First-principles data

* GaAl₂EuSi (I4mm): r2SCAN+SOC magnetic moment 1.41 μB/atom